Zr<sub>3</sub>TaSe<sub>8</sub> (zirconium tantalum selenide), neutral Zr-site vacancy (V<sub>Zr</sub>) (site 2 of 2) in a sheet, supercell size: 36 atoms by HSE12s → E<sub>vac</sub> − E<sub>F</sub> 6.19 eV
ScPtGa [Pnma], (010) surface, 8.7 Å film by HSE06 → E<sub>vac</sub> − E<sub>F</sub> 4.41 eV
Ti<sub>3</sub>V<sub>2</sub>N<sub>4</sub> (titanium vanadium nitride) [C2/m], (001) face, 12.4-Å-thick slab by HSE06 → E<sub>vac</sub> − E<sub>F</sub> 3.88 eV
NpH2 [Fm-3m], (111) surface, 11.8 Å film by PBEsol+SOC (remark: not the ground state) → E<sub>vac</sub> − E<sub>F</sub> 3.31 eV
ThAsS [P4/nmm], (101) surface, 7.2 Å film by HSE06 → E<sub>vac</sub> − E<sub>F</sub> 4.30 eV
AgCuF3 [Pnma], (001) surface, 11.0 Å film by PBEsol → E<sub>vac</sub> − E<sub>F</sub> 6.36 eV
CNb<sub>2</sub>Sb(11-20) surface [R-3m], 6.5-Å-thick slab by PBEsol → E<sub>vac</sub> − E<sub>F</sub> 4.10 eV
intermetallic RuNi<sub>3</sub>Cu<sub>2</sub>(11-20) surface [P3m1], 3.8-Å-thick slab by HISS (remark: doubtful) → E<sub>vac</sub> − E<sub>F</sub> 4.29 eV
Mg3La3AuIn2 [P-62m], (10-10) surface, 6.6 Å film by BLYP → E<sub>vac</sub> − E<sub>F</sub> 1.94 eV
intermetallic ScAuAg, (110) thin film, approx. thickness 7 Å, Cd instead of the outermost Ag by r2SCAN → E<sub>vac</sub> − E<sub>F</sub> 4.28 eV
Y2RhNiAl [Imm2], (100) surface, 8.2 Å film by LDA → E<sub>vac</sub> − E<sub>F</sub> 3.72 eV
intermetallic HfZr<sub>3</sub>Nb(010) surface [P-1], 14.0-Å-thick slab by HSE06 → E<sub>vac</sub> − E<sub>F</sub> 3.76 eV
intermetallic Nb<sub>3</sub>Au<sub>2</sub>, (110) thin film, roughly 10 angstroms thick by r2SCAN → E<sub>vac</sub> − E<sub>F</sub> 4.69 eV
Ni3Sn [P63/mmc], (10-10) surface, 9.1 Å film by HSE03 → E<sub>vac</sub> − E<sub>F</sub> 4.42 eV
Hf2InB2 [Cmmm], (110) surface, 12.1 Å film by MS0 → E<sub>vac</sub> − E<sub>F</sub> 3.63 eV
intermetallic LaScAl<sub>2</sub>(110) surface [P4/mmm], 7.5-Å-thick slab by r2SCAN → E<sub>vac</sub> − E<sub>F</sub> 3.37 eV
intermetallic WPt<sub>3</sub>Cu<sub>2</sub>(110) surface [P4/mmm], 3.9-Å-thick slab by PBEsol → E<sub>vac</sub> − E<sub>F</sub> 5.18 eV
Ag3Te2 [P-421m], (001) surface, 20.5 Å film by HSE06 → E<sub>vac</sub> − E<sub>F</sub> 5.39 eV
MnAgAl2 [P4/mmm], (110) surface, 3.9 Å film by LDA → E<sub>vac</sub> − E<sub>F</sub> 4.30 eV
RhInBi [F-43m], (110) surface, 16.0 Å film by LDA → E<sub>vac</sub> − E<sub>F</sub> 4.37 eV
NbF<sub>4</sub> (niobium fluoride) [I4/mmm], two-dimensional crystal, 1 ML by r2SCAN+rVV10 → E<sub>vac</sub> − E<sub>F</sub> 5.24 eV
intermetallic NiAu<sub>4</sub>Zn<sub>3</sub>(110) surface [P4/mmm], 8.8-Å-thick slab by PBEsol → E<sub>vac</sub> − E<sub>F</sub> 4.96 eV
intermetallic MoZn<sub>3</sub>(111) surface [Pm-3m], 11.0-Å-thick slab by r2SCAN → E<sub>vac</sub> − E<sub>F</sub> 4.55 eV
intermetallic Nb<sub>3</sub>WMo<sub>2</sub>, (010) thin film, thickness ≈ 8 Å, indexed as {100} in the underlying tetragonal cell, Ta substituted for the outermost Mo by PBEsol → E<sub>vac</sub> − E<sub>F</sub> 3.88 eV
Rh3Cu7 [C2/m], (110) surface, 10.5 Å film by WC → E<sub>vac</sub> − E<sub>F</sub> 4.63 eV
La4Sc [I4/mmm], (101) surface, 10.7 Å film by r2SCAN → E<sub>vac</sub> − E<sub>F</sub> 2.87 eV
TiTa2WN4 [P3m1], (11-20) surface, 5.8 Å film by r2SCAN+D3(BJ)+SOC → E<sub>vac</sub> − E<sub>F</sub> 4.41 eV
intermetallic W<sub>2</sub>IrRh, (110) thin film, approx. thickness 8 Å, Cu instead of the outermost Rh by PBEsol → E<sub>vac</sub> − E<sub>F</sub> 4.62 eV
intermetallic LaGa<sub>6</sub>(101) surface [P4/nbm], 9.4-Å-thick slab by HSE06 → E<sub>vac</sub> − E<sub>F</sub> 4.22 eV
intermetallic Ni<sub>3</sub>Ag<sub>3</sub>Sn<sub>2</sub>(11-20) surface [R-3m], 10.9-Å-thick slab by PBEsol → E<sub>vac</sub> − E<sub>F</sub> 4.63 eV
BaPt<sub>4</sub>Si<sub>4</sub> (barium platinum silicide) [I4/m], (100) face, 12.7-Å-thick slab by HSE06 → E<sub>vac</sub> − E<sub>F</sub> 4.13 eV
SrCa2Ga2 [I4/mmm], (100) surface, 14.5 Å film by PBEsol → E<sub>vac</sub> − E<sub>F</sub> 2.79 eV